Computed values

At the r2SCAN meta-GGA level, monoclinic Mg3Rh2Ga4 (C2/m, #12) (remark: metallic, and in good metals electrons carry most of the heat) shows a Pugh's ductility index (B/G) of 2.28, a longitudinal speed of sound of 5.03 km/s, a transverse acoustic velocity of 2.65 km/s, an average acoustic velocity of 2.96 km/s, a θ_Debye of 347 K and a κ_min of 0.89 W m⁻¹ K⁻¹.

At the r2SCAN meta-GGA level, tetragonal La5Ag2Al (I4/mcm, #140) shows an electric field gradient Vzz at Ag of -6.27 ×10²¹ V/m², an Ag-site field-gradient asymmetry parameter of 0.23 and an electric field gradient Vzz at Al of 0.02 ×10²¹ V/m².

According to r2SCAN meta-GGA, orthorhombic Ca3Cu4Ge4 (Immm, #71) has a real part of the dielectric function at 633 nm of 2.7 and an Im(ε) at 633 nm of 8.7.

At the r2SCAN meta-GGA level, tetragonal YAcO2Se (P4mm, #99) shows a V/N of 22.7 Å³ per atom.

According to r2SCAN meta-GGA, hexagonal MgZn3Al3 (P63/m, #176) has an optical reflectivity R at 450 nm of 88 %, an optical reflectivity R at 550 nm of 87 %, an optical reflectivity R at 633 nm of 87 % and an optical reflectivity R at 650 nm of 87 %.

At the r²SCAN+U level, monoclinic K2LiPuBr6 (P21/c, #14) shows an electric field gradient Vzz at K of -0.64 ×10²¹ V/m², a K-site field-gradient asymmetry parameter of 0.25, an absolute value of eQV_zz/h at the potassium nucleus of 0.937 MHz, a highest zero-field quadrupole resonance frequency of the K nuclei of 0.474 MHz, an electric field gradient Vzz at Li of -0.014 ×10²¹ V/m² and a Li-site field-gradient asymmetry parameter of 0.75.

At the r²SCAN+U level, triclinic Cs2Cu(SeO4)2 (P-1, #2) shows an average atomic basin volume of cesium from Bader analysis of 37.6 Å3, an average atomic basin volume of copper from Bader analysis of 12.6 Å3, an average atomic basin volume of selenium from Bader analysis of 8.4 Å3 and an average atomic basin volume of oxygen from Bader analysis of 17.7 Å3.

At the r2SCAN meta-GGA level, cubic RuPtZnAl (F-43m, #216) shows a 4d-projected electron count per Ru site in the occupied bands of 7.8, a ruthenium 4d band centre (filled states only, Fermi level at zero) of -1.96 eV, a 5d-projected electron count per Pt site in the occupied bands of 9.1, a platinum 5d band centre (filled states only, Fermi level at zero) of -3.96 eV, a 3d-projected electron count per Zn site in the occupied bands of 10 and a zinc 3d band centre (filled states only, Fermi level at zero) of -7.22 eV.

At the r2SCAN meta-GGA level, Fe2Ni3Ga (P-3m1) shows a V/N of 11.6 Å³ per atom.

At the r²SCAN+U level, monoclinic Fe3Al2Si3O12 (Cc, #9) shows a paramagnetic Curie temperature θp of -11 K.

According to r²SCAN+rVV10, BaSc2Sb2O (P4/mmm) (remark: metallic, and in good metals electrons carry most of the heat) has an electronic thermal conductivity at room temperature from the Wiedemann–Franz law (r2SCAN) of 13 W m⁻¹ K⁻¹, a Pugh's ductility index (B/G) of 1.50, a longitudinal speed of sound of 4.56 km/s, a transverse acoustic velocity of 2.71 km/s, an average acoustic velocity of 3.00 km/s, a θ_Debye of 307 K and a κ_min of 0.65 W m⁻¹ K⁻¹.

According to r2SCAN meta-GGA, orthorhombic La3Zn3Ge2 (Cmcm, #63) has a colour parameter L* of 74, a color coordinate a* of 0.00, a CIE b* of 2 and a C* of 2.